Formula; Space group; System; Theory; Remark; Shortest Nb–N bond length at peak stress among bonds present in the unstrained crystal [Å]; Length of the longest original Nb–N bond at the stress maximum [Å]
NbN; Fm-3m; in shear on (110) along [1-10], other stresses relaxed; r²SCAN; in r2SCAN the structure is unstable, or nearly so, even before it's strained; 2.1; 2.47